When a surface Ta atom (bonded to 10 Ta, and to 2 Cl and Si of the adsorbate; 0.2 Å above the adsorbate-free surface's top heavy atom; one of 3 alike) beside reacted Si2Cl6 (split into ClSi (on Ta), 5 × Cl (on Ta) and Si (on Ta)) on pristine tantalum (110) substrate (coverage 0.81 per nm²) is calculated with PBEsol ΔSCF on r2SCAN+rVV10 geometries (remark: its lab check passed, but had no case like this; other products may be lower), the E_B(Ta 4f7/2) (E_F = 0, calibrated to one experimental line) is 22.37 eV and the Ta 4f7/2 CLS relative to the substrate component is 0.80 eV.